{"compound": "GaBSi4P2", "space_group": "I-4", "method": "r2SCAN+D3(BJ)", "ΔE_f [eV per atom]": -0.07}
{"compound": "ZnNiRh4", "space_group": "C2/m", "method": "LDA", "remark": "doubtful: it includes the strain energy of another functional's geometry", "ΔE_f [eV per atom]": -0.03}
{"compound": "Ga2SrS4", "space_group": "I422", "method": "PBEsol", "ΔE_f [eV per atom]": -1.18}
{"compound": "Ru2ZrSiGe", "space_group": "I4mm", "method": "LAK", "ΔE_f [eV per atom]": -0.66}
{"compound": "ordered LaAl0.5Ga0.5", "space_group": "Cmcm", "method": "vdW-DF3-opt1", "remark": "doubtful: it includes the strain energy of another functional's geometry", "ΔE_f [eV per atom]": -0.53}
{"compound": "Ni3Ru4", "space_group": "C2/m", "method": "LDA", "remark": "doubtful: it includes the strain energy of another functional's geometry", "ΔE_f [eV per atom]": 0.11}
{"compound": "LaAuSn", "space_group": "P63mc", "method": "SevenNet-l3i5 (machine-learned potential)", "ΔE_f [eV per atom]": -0.88}
{"compound": "RhCa3Sr", "space_group": "P-1", "method": "r²SCAN", "ΔE_f [eV per atom]": -0.21}